Within r²SCAN+U, Mo19O49 (P1, No. 1) is found to have a mass density of 3.59 g cm⁻³ and an E_hull (compound itself excluded from the hull) of 41 meV per atom. As measured, Ga2O3 (α, R-3c) has a density of 6480 kg/m³. As measured, Ga2O3 (β, monoclinic, C2/m) has a cohesive energy of 4.9031 eV per atom (0 K). Ga2O3 (Cc) was studied in DFT-r2SCAN, where its mass density equals 4.46 g cm⁻³, its E_hull (compound itself excluded from the hull) equals 132 meV per atom and its cohesive energy E_c equals 4.80 eV per atom. Within DFT-r2SCAN, YCo2Cu3 (Pmma, No. 51) is found to have a mass density of 7.69 g cm⁻³, a cohesive energy E_c of 4.21 eV per atom and a total DOS at the Fermi energy of 0.599 per eV per atom. As measured, WO3 (P21/c) has a density of 7.16 g/cm³ (crystalline, approximate) and a cohesive energy of 2439.8 kJ/mol (atomisation enthalpy at 298 K). WO3 (P4mm, No. 99) was studied in DFT-r2SCAN, where its mass density equals 6.91 g cm⁻³ and its cohesive energy E_c equals 6.42 eV per atom. In the lab, LaTe2 (Fe2As structure, P4/nmm) shows a density of 6.82 g/cm³. LaTe2 (P4/nmm, No. 129) (no spin) was studied in r²SCAN+rVV10, where its mass density equals 6.86 g cm⁻³, its cohesive energy E_c equals 4.72 eV per atom and its total DOS at the Fermi energy equals 0.189 per eV per atom. Within DFT-r2SCAN, VRhGa2 (R-3m, No. 166) is found to have a mass density of 8.29 g cm⁻³, an E_hull (compound itself excluded from the hull) of 80 meV per atom, a cohesive energy E_c of 4.39 eV per atom and a total DOS at the Fermi energy of 0.30 per eV per atom. Within DFT-r2SCAN, La2CuSiN4 (P1) is found to have a mass density of 5.94 g cm⁻³, an E_hull (compound itself excluded from the hull) of 117 meV per atom, a cohesive energy E_c of 5.58 eV per atom and a total DOS at the Fermi energy of 0.05 per eV per atom. Within DFT-r2SCAN, Nb8Si (C2/m) is found to have a mass density of 8.06 g cm⁻³, an E_hull (compound itself excluded from the hull) of 43 meV per atom, a cohesive energy E_c of 6.41 eV per atom and a total DOS at the Fermi energy of 0.98 per eV per atom.